Computed values

At the GGA-PBEsol level, Au2Cu3 [R-3m] (remark: without LO-TO splitting) shows a maximum zone-center phonon frequency (no LO-TO splitting) of 301 cm^-1.
At the rVV10 level, monoclinic CaMnCl₄ [P2/m] (remark: without LO-TO splitting) shows a maximum zone-center phonon frequency (no LO-TO splitting) of 278 cm^-1.
At the rVV10 level, monoclinic Hf₂TaSe₄Te₂ [C2/m] (remark: without LO-TO splitting) shows a maximum zone-center phonon frequency (no LO-TO splitting) of 209 cm^-1.
According to EAM (force field), Co8Au [I4/mmm] (remark: without LO-TO splitting) has a maximum zone-center phonon frequency (no LO-TO splitting) of 267 cm^-1.
According to GGA-PBEsol, monoclinic Ag₃Al₅ [Cm] (remark: without LO-TO splitting) has a maximum zone-center phonon frequency (no LO-TO splitting) of 341 cm^-1.
According to MACE-MPA-0 (machine-learned potential), tetragonal IrPdGe [P4/nmm] (remark: without LO-TO splitting) has a maximum zone-center phonon frequency (no LO-TO splitting) of 269 cm^-1.
At the GGA-PBEsol level, tetragonal TaIr₄Al₅ [P4/mmm] (remark: without LO-TO splitting) shows a maximum zone-center phonon frequency (no LO-TO splitting) of 444 cm^-1.
According to SevenNet-0 (machine-learned potential), orthorhombic TaNb₂W₂Mo [Amm2] (remark: without LO-TO splitting) has a maximum zone-center phonon frequency (no LO-TO splitting) of 190 cm^-1.